Calculated properties

[anisotropic Eliashberg theory in r²SCAN] orthorhombic Ca3PdSi3 (space group Cmcm): Tc (anisotropic Eliashberg, r2SCAN, any SOC correction included) = 0.8 K
[anisotropic Eliashberg theory in r²SCAN] rhombohedral La2Zn17 (space group R-3m): Tc (anisotropic Eliashberg, r2SCAN, any SOC correction included) = 0.0 K
[anisotropic Eliashberg theory in r²SCAN] orthorhombic Ru3Al2B2 (space group Cmmm): Tc (anisotropic Eliashberg, r2SCAN, any SOC correction included) = 11.7 K
[anisotropic Eliashberg theory in r²SCAN] Tc2Si (space group Pnma), spin-orbit: if heavy: Tc (anisotropic Eliashberg, r2SCAN, any SOC correction included) = 7.5 K
[anisotropic Eliashberg theory in r²SCAN] hexagonal NdRh3B2 (space group P6/mmm): Tc (anisotropic Eliashberg, r2SCAN, any SOC correction included) = 4.8 K
[anisotropic Eliashberg theory in r²SCAN] CaZnGa (space group Imm2): Tc (anisotropic Eliashberg, r2SCAN, any SOC correction included) = 0.0 K
[anisotropic Eliashberg theory in r²SCAN] tetragonal SrRuB (space group P4/nmm): Tc (anisotropic Eliashberg, r2SCAN, any SOC correction included) = 0.8 K
[anisotropic Eliashberg theory in r²SCAN] rhombohedral Li2LaGa4 (space group R-3m): Tc (anisotropic Eliashberg, r2SCAN, any SOC correction included) = 0.1 K
[anisotropic Eliashberg theory in r²SCAN] ScZr7 (space group P-6m2), spin-orbit: if heavy: Tc (anisotropic Eliashberg, r2SCAN, any SOC correction included) = 0.2 K
[anisotropic Eliashberg theory in r²SCAN] tetragonal DyRu2Si2 (space group I4/mmm): Tc (anisotropic Eliashberg, r2SCAN, any SOC correction included) = 0.0 K
[anisotropic Eliashberg theory in r²SCAN] Na7Cd (space group Fm-3m): Tc (anisotropic Eliashberg, r2SCAN, any SOC correction included) = 0.3 K
[anisotropic Eliashberg theory in r²SCAN] orthorhombic Ni5Al2Ge (space group Cmmm), spin-orbit: if heavy: Tc (anisotropic Eliashberg, r2SCAN, any SOC correction included) = 0.0 K
[anisotropic Eliashberg theory in r²SCAN] rhombohedral Cu5Ge (space group R32): Tc (anisotropic Eliashberg, r2SCAN, any SOC correction included) = 0.0 K
[anisotropic Eliashberg theory in r²SCAN] tetragonal Ti6C2N (space group P4_2/mnm): Tc (anisotropic Eliashberg, r2SCAN, any SOC correction included) = 0.4 K
[anisotropic Eliashberg theory in r²SCAN] orthorhombic Pr4As3Se (space group Cmmm): Tc (anisotropic Eliashberg, r2SCAN, any SOC correction included) = 0.0 K
[anisotropic Eliashberg theory in r²SCAN] rhombohedral In2Ti5N3 (space group R-3m): Tc (anisotropic Eliashberg, r2SCAN, any SOC correction included) = 4.8 K